{"compound": "5-layer stack of WS2 in AbA BcB CaC AbA BaB stacking", "system": "sites lettered from the bottom, anions in capitals", "method": "rev-vdW-DF2 with spin-orbit coupling", "remark": "not checked against measurements", "mean electrostatic potential at layer 2's atoms minus layer 1's (from the bottom) [mV]": -51.7, "mean electrostatic potential at layer 3's atoms minus layer 2's (from the bottom) [mV]": -60.7, "mean electrostatic potential at layer 4's atoms minus layer 3's (from the bottom) [mV]": -61.0, "mean electrostatic potential at layer 5's atoms minus layer 4's (from the bottom) [mV]": -9.1}
{"compound": "stack of α-In2Se3-type Ga2Se3 (fourfold side up), α-In2Se3-type Ga2Se3 (fourfold side up) and α-In2Se3-type Ga2Se3 (fourfold side down) (bottom to top) in AcBbA BaCcB CaAbC stacking", "system": "sites lettered from the bottom, anions in capitals", "method": "rev-vdW-DF2", "remark": "not checked against measurements; rough, as the gap is nearly or fully closed", "mean electrostatic potential at layer 2's atoms minus layer 1's (from the bottom) [mV]": 812.9, "mean electrostatic potential at layer 3's atoms minus layer 2's (from the bottom) [mV]": -131.2}
{"compound": "a 5-layer stack of MoS2 in AbA BaB AcA CaC AcA stacking", "system": "sites lettered from the bottom, anions in capitals", "method": "rev-vdW-DF2", "remark": "not checked against measurements", "mean electrostatic potential at layer 2's atoms minus layer 1's (from the bottom) [mV]": 9.0, "mean electrostatic potential at layer 3's atoms minus layer 2's (from the bottom) [mV]": -62.1, "mean electrostatic potential at layer 4's atoms minus layer 3's (from the bottom) [mV]": -1.7, "mean electrostatic potential at layer 5's atoms minus layer 4's (from the bottom) [mV]": -8.8}
{"compound": "few-layer MoSe₂ (5 layers, stacked AbA CaC AbA CaC AbA)", "system": "sites lettered from the bottom, anions in capitals", "method": "HSE06 on r2SCAN+rVV10 geometries", "remark": "not checked against measurements", "mean electrostatic potential at layer 2's atoms minus layer 1's (from the bottom) [mV]": 52.9, "mean electrostatic potential at layer 3's atoms minus layer 2's (from the bottom) [mV]": -44.7, "mean electrostatic potential at layer 4's atoms minus layer 3's (from the bottom) [mV]": 44.7, "mean electrostatic potential at layer 5's atoms minus layer 4's (from the bottom) [mV]": -52.9}
{"compound": "3-layer stack of GaS in AbbA BaaB AbbA stacking", "system": "sites lettered from the bottom, anions in capitals", "method": "LDA", "remark": "not checked against measurements", "mean electrostatic potential at layer 2's atoms minus layer 1's (from the bottom) [mV]": 6.1, "mean electrostatic potential at layer 3's atoms minus layer 2's (from the bottom) [mV]": -6.1}
{"compound": "3-layer stack of H-MoTe2 in AbA BcB CaC stacking", "system": "sites lettered from the bottom, anions in capitals", "method": "rev-vdW-DF2", "remark": "not checked against measurements", "mean electrostatic potential at layer 2's atoms minus layer 1's (from the bottom) [mV]": -47.8, "mean electrostatic potential at layer 3's atoms minus layer 2's (from the bottom) [mV]": -65.9}
{"compound": "4-layer stack of InSe in AbbA CaaC AccA CaaC stacking", "system": "sites lettered from the bottom, anions in capitals", "method": "rev-vdW-DF2", "remark": "not checked against measurements", "mean electrostatic potential at layer 2's atoms minus layer 1's (from the bottom) [mV]": 27.9, "mean electrostatic potential at layer 3's atoms minus layer 2's (from the bottom) [mV]": -3.9, "mean electrostatic potential at layer 4's atoms minus layer 3's (from the bottom) [mV]": -20.2}
{"compound": "a 5-layer stack of WSe2 in AbA BcB CaC BcB CaC stacking", "system": "sites lettered from the bottom, anions in capitals", "method": "HSE06 on r2SCAN+rVV10 geometries", "remark": "not checked against measurements", "mean electrostatic potential at layer 2's atoms minus layer 1's (from the bottom) [mV]": -37.3, "mean electrostatic potential at layer 3's atoms minus layer 2's (from the bottom) [mV]": -44.8, "mean electrostatic potential at layer 4's atoms minus layer 3's (from the bottom) [mV]": 43.7, "mean electrostatic potential at layer 5's atoms minus layer 4's (from the bottom) [mV]": -51.3}
{"compound": "5-layer stack of BN in Ab Bc Ab Bc Ca stacking", "system": "sites lettered from the bottom, anions in capitals", "method": "LDA", "remark": "not checked against measurements", "mean electrostatic potential at layer 2's atoms minus layer 1's (from the bottom) [mV]": 157.3, "mean electrostatic potential at layer 3's atoms minus layer 2's (from the bottom) [mV]": -136.8, "mean electrostatic potential at layer 4's atoms minus layer 3's (from the bottom) [mV]": 142.7, "mean electrostatic potential at layer 5's atoms minus layer 4's (from the bottom) [mV]": 131.4}
{"compound": "a 3-layer stack of GaSe in AbbA BaaB AbbA stacking", "system": "sites lettered from the bottom, anions in capitals", "method": "optB86b-vdW", "remark": "not checked against measurements", "mean electrostatic potential at layer 2's atoms minus layer 1's (from the bottom) [mV]": 10.4, "mean electrostatic potential at layer 3's atoms minus layer 2's (from the bottom) [mV]": -10.4}
{"compound": "3-layer stack of MoSi2N4 in AbBcBbA BcCaCcB CaAbAaC stacking", "system": "sites lettered from the bottom, anions in capitals", "method": "rev-vdW-DF2", "remark": "not checked against measurements", "mean electrostatic potential at layer 2's atoms minus layer 1's (from the bottom) [mV]": 136.8, "mean electrostatic potential at layer 3's atoms minus layer 2's (from the bottom) [mV]": 131.7}
{"compound": "stack of α-In2Se3 (fourfold side down), α-In2Se3 (fourfold side up) and α-In2Se3 (fourfold side down) (bottom to top) in AbBcA CbAaC BcCaB stacking", "system": "sites lettered from the bottom, anions in capitals", "method": "rev-vdW-DF2 with spin-orbit coupling", "remark": "not checked against measurements", "mean electrostatic potential at layer 2's atoms minus layer 1's (from the bottom) [mV]": -28.4, "mean electrostatic potential at layer 3's atoms minus layer 2's (from the bottom) [mV]": -6.2}